HSE06 predicts that TiNiSi (P-62m) (remark: doubtful: it includes the strain energy of another functional's geometry) has a ΔH$_f$ of -0.8 eV per atom.

BEEF-vdW gives Pt$_3$Nb (#221) (ε$_{biax}$ = -0.5% in the (001) plane) a density of electronic states g(E) within roughly 0.2 eV on either side of the Fermi level of 1.443 states/eV per atom, a Fermi-surface average of v$_F$ of 2.250 10⁵ m/s, an E$_{strain}$ of 0.754 meV/atom and a half-trace of the in-plane stress tensor (compression negative) of -1.473 GPa.

MACE-MPA-0 (machine-learned potential) predicts that Zr4PtAg (P4/mmm) has a compression modulus of 120 GPa.

HSE06 gives Sn$_3$CuO$_4$ (#38) (lattice parameters set to CdSn$_3$O$_4$ values) a density of electronic states g(E) within roughly 0.2 eV on either side of the Fermi level of 0.167 states/eV per atom.

HSE06 gives CoN (F-43m) (at 6 GPa) a calculated band gap of 0.0 eV.

MACE-MPA-0 (machine-learned potential) predicts that LaRh2NiB (P4/mmm) has a minimum optical phonon frequency ω$_{min}$ at the Γ point (imaginary modes negative) of 16.27 1/cm.

HSE06 gives Ag$_2$MgSiSe$_4$ (#121) a lattice constant a of 5.781 angstrom, a unit-cell parameter c of 12.15 angstrom, a crystal density of 4.777 g cm⁻³ and a ⟨d$_{NN}$⟩ of 2.421 angstrom.

SevenNet-l3i5 (machine-learned potential) gives TaTl$_2$NaO$_4$ (#8) (remark: without LO-TO splitting) a maximum zone-center phonon frequency (no LO-TO splitting) of 795 1/cm.

optB88-vdW gives VSiGe (#153) (remark: doubtful: it includes the strain energy of another functional's geometry) an energy of mixing ΔE$_{mix}$ (reference states: VGe$_2$ and VSi$_2$, both in space group P6222) of 33.19 meV/atom.

HISS+SOC gives TlLi$_2$PO$_4$ (#121) an average volume per atom of 12 Å³/atom.

r2SCAN+SOC predicts that AuBaSi$_3$ (#107) has a calculated band gap of 0.0 eV.

PBEsol predicts that Zn$_3$CaSe$_3$Te (#160) has a m$_e$* of 0.12 mₑ.

HSE06 gives CoCaF$_6$ (#166) (lattice parameters set to BaCoF$_6$ values) a calculated band gap of 2.7 eV.

r2SCAN gives InBN$_2$ (#115) a calculated band gap of 1.1 eV.

WC predicts that LiZnSbO4 (I-4) (remark: doubtful: it includes the strain energy of another functional's geometry) has a ΔH$_f$ of -1.4 eV per atom.

r2SCAN gives Mg$_5$SeTe$_4$ (#119) (remark: without LO-TO splitting) a maximum zone-center phonon frequency (no LO-TO splitting) of 294 1/cm.